Calculated properties

When manganese-site lead in MnBi2Te4 (space group R-3m, No. 166) (1/4 substitution) is calculated with vdW-DF (remark: doubtful: it includes the strain energy of another functional's geometry), the substitution energy is -0.5 eV.

We ran r2SCAN on phosphorus-site sulfur in Li2Zn2PAs (space group R3m, No. 160) (in-plane biaxial strain of +1.2%, (0001) orientation (pseudocubic {111}), 1-in-4 substitution) (remark: doubtful: it includes the strain energy of another functional's geometry) and found that its substitution energy is 0.2 eV.